Rb2Li2TeSe (Imma)
functional: r2SCAN
remark: doubtful
hole mass (harmonic mean over directions): 0.918 m_e

Al4P3N (R3m)
functional: r2SCAN-L
hole mass (harmonic mean over directions): 0.422 m_e